LiHf3Al2 [Fd-3m] by r2SCAN => average volume per atom 19 Å3/atom
BaAl4O7 [Pmn21] by HSE06 => theoretical E_gap 6.1 eV
CrCo2Pd4 [C2/m] by r2SCAN => highest magnetic moment on any atom 3.36 μ_B, magnetization 0.57 T, abs((N_↑ − N_↓)/(N_↑ + N_↓)) at EF 38 %, energy change from FM to the most stable non-FM ordering -54 meV per magnetic atom
ZrI2 [P63/mmc] by rev-vdW-DF2 => theoretical E_gap 0.4 eV [observed: ZrI2 (α (β-MoTe2 type), P21/m): band gap 0.1 eV (approximate, electrical)]
HfNi [Pnma] by r2SCAN, from the Fermi surface => ⟨ħω_p⟩ 2.84 eV
GaTaTe2 [P-6m2] by r2SCAN => bulk modulus K 45 GPa
Ga3SnTe4 [C2/m] by r2SCAN+rVV10 => theoretical density 5.41 g/cm^3, decomposition energy ΔEd (compound minus competing phases) 33 meV per atom, cohesive energy Ec 3.17 eV atom⁻¹
Mg13NbV6F40 (1 0 0) surface [Pmmm] by r2SCAN+U => surface energy per unit area 0.8 J/m²
Ti16IrPt15Ge16 [I-43m] by r2SCAN => bulk modulus K 169 GPa
Ti33N40 [P4/m] by OFR2 => theoretical density 4.88 g/cm^3, density of states at the Fermi level 0.28 per eV per atom
NiCrTe4 [C2/m] by r2SCAN+rVV10 => theoretical density 6.93 g/cm^3, decomposition energy ΔEd (compound minus competing phases) 37 meV per atom, cohesive energy Ec 3.39 eV atom⁻¹, density of states at the Fermi level 0.37 per eV per atom
Ni3Ga2Al2 (1 1 2) surface [I4/mmm], without spin polarization by r2SCAN => surface energy per unit area 1.2 J/m²